gaseous Rh(OMe), name: methoxorhodium / ωB97M-V//ωB97X-D3(BJ) (remark: a ground state's spin is unsure; spin-contaminated) / change in the anion's energy on relaxing from the neutral's geometry -0.10 eV
gaseous Ir(CO)(NO), name: carbonyl(nitrosyl)iridium / ωB97M-V//ωB97X-D3(BJ) (remark: spin-contaminated) / change in the anion's energy on relaxing from the neutral's geometry -0.30 eV
gaseous Ni(NH2)2, name: diamidonickel / ωB97M-V//ωB97X-D3(BJ) (remark: a structure keeps a stray imaginary mode) / change in the anion's energy on relaxing from the neutral's geometry -0.02 eV
gaseous Zr(NEt2)2, name: bis(diethylamido)zirconium / ωB97M-V//ωB97X-D3(BJ) (remark: a ground state's spin is unsure; spin-contaminated) / change in the anion's energy on relaxing from the neutral's geometry -0.10 eV
gaseous Sc(OMe), name: methoxoscandium / ωB97M-V//ωB97X-D3(BJ) / change in the anion's energy on relaxing from the neutral's geometry -0.17 eV
gaseous Ru(MeCp)H, name: hydrido(methylcyclopentadienyl)ruthenium / ωB97M-V//ωB97X-D3(BJ) (remark: a ground state's spin is unsure) / change in the anion's energy on relaxing from the neutral's geometry -0.18 eV
gaseous MoO2Cl, name: chlorodioxomolybdenum / ωB97M-V//ωB97X-D3(BJ) (remark: a ground state's spin is unsure) / change in the anion's energy on relaxing from the neutral's geometry -0.31 eV
gaseous VS, name: vanadium monosulfide / ωB97M-V//ωB97X-D3(BJ) (remark: a ground state's spin is unsure; spin-contaminated) / change in the anion's energy on relaxing from the neutral's geometry -0.05 eV
gaseous RhF6, name: rhodium hexafluoride / ωB97M-V//ωB97X-D3(BJ) / change in the anion's energy on relaxing from the neutral's geometry -0.20 eV
gaseous RhI, name: rhodium monoiodide / ωB97M-V//ωB97X-D3(BJ) / change in the anion's energy on relaxing from the neutral's geometry 0.00 eV
gaseous FeCpCl, name: chloro(cyclopentadienyl)iron / ωB97M-V//ωB97X-D3(BJ) / change in the anion's energy on relaxing from the neutral's geometry -0.03 eV
gaseous CoH, name: cobalt monohydride / ωB97M-V//ωB97X-D3(BJ) (remark: a ground state's spin is unsure) / change in the anion's energy on relaxing from the neutral's geometry -0.02 eV
gaseous MoF5(NCO), name: pentafluoro(isocyanato)molybdenum / ωB97M-V//ωB97X-D3(BJ) (remark: a structure keeps a stray imaginary mode) / change in the anion's energy on relaxing from the neutral's geometry -0.50 eV
gaseous NBr, name: nitrogen monobromide / ωB97M-V//ωB97X-D3(BJ) / change in the anion's energy on relaxing from the neutral's geometry (the anion is in loosely held pieces) -0.47 eV
gaseous Mo(PF3), name: (trifluorophosphine)molybdenum / ωB97M-V//ωB97X-D3(BJ) (remark: a ground state's spin is unsure; spin-contaminated) / change in the anion's energy on relaxing from the neutral's geometry -0.08 eV
gaseous Co(NMe2), name: (dimethylamido)cobalt / ωB97M-V//ωB97X-D3(BJ) (remark: a ground state's spin is unsure; spin-contaminated) / change in the anion's energy on relaxing from the neutral's geometry -0.16 eV
gaseous Mo(iPrCp)H2, name: dihydrido(isopropylcyclopentadienyl)molybdenum / ωB97M-V//ωB97X-D3(BJ) (remark: a ground state's spin is unsure) / change in the anion's energy on relaxing from the neutral's geometry -0.26 eV
gaseous WOCl, name: chlorooxotungsten / ωB97M-V//ωB97X-D3(BJ) (remark: a ground state's spin is unsure) / change in the anion's energy on relaxing from the neutral's geometry -0.09 eV
gaseous Si(O)H2, name: dihydridooxosilicon / ωB97M-V//ωB97X-D3(BJ) / change in the anion's energy on relaxing from the neutral's geometry -0.42 eV
gaseous BaI, name: barium monoiodide / ωB97M-V//ωB97X-D3(BJ) (remark: the neutral has a lower form) / change in the anion's energy on relaxing from the neutral's geometry -0.13 eV
gaseous ZrH2F, name: fluorodihydridozirconium / ωB97M-V//ωB97X-D3(BJ) (remark: a ground state's spin is unsure) / change in the anion's energy on relaxing from the neutral's geometry -0.11 eV
gaseous CuCp, name: (cyclopentadienyl)copper / ωB97M-V//ωB97X-D3(BJ) (remark: a structure keeps a stray imaginary mode) / change in the anion's energy on relaxing from the neutral's geometry -0.09 eV
gaseous NbF5(PH3), name: pentafluoro(phosphine)niobium / ωB97M-V//ωB97X-D3(BJ) / change in the anion's energy on relaxing from the neutral's geometry -0.84 eV
gaseous MoCl(CO), name: carbonylchloromolybdenum / ωB97M-V//ωB97X-D3(BJ) (remark: an electronic state is unsure) / change in the anion's energy on relaxing from the neutral's geometry -0.15 eV